DFT results

- LiLuS2 (I41/amd, #141): PET-MAD-S 1.6+D3(BJ) (machine-learned potential) elastic constant C44 39.76 GPa, Poisson's ratio (Hill average) 0.195, longitudinal speed of sound in a polycrystal 4.770 km/s, transverse speed of sound in a polycrystal 2.936 km/s, elastic Debye temperature 361.8 K
- TiMo5AlAg (Pmm2): PET-MAD-S 1.6 (machine-learned potential) lowest optical phonon at the zone centre (negative if imaginary) 140.9 cm⁻¹
- LaN (P63/mmc, #194): DFT (PBEsol) lowest optical phonon at the zone centre (negative if imaginary) -239.5 cm⁻¹
- CoCuGa2Ir2Ti2 (P-4m2, #115): DFT (r2SCAN) lowest optical phonon at the zone centre (negative if imaginary) 86.12 cm⁻¹
- In2Pd3 (I4/mmm, #139): hybrid DFT (HSE06) (remark: without LO-TO splitting) highest zone-center phonon frequency 169 cm⁻¹
- O3TiZn (R3c, #161), lattice fixed to that of ZnSnO3: DFT (r2SCAN) mean distance to the nearest neighbour 1.914 Å, mean distance from the Ti site to its 6 nearest neighbours 2.055 Å
- AlGa4In2P7 (Imm2, #44), uniaxially strained by -2% along [100]: hybrid DFT (HSE06) computed smallest direct gap 2.049 eV
- Ba2MgCaSe4 (P2/m): DFT (PBEsol) volume 28.6 Å³ per atom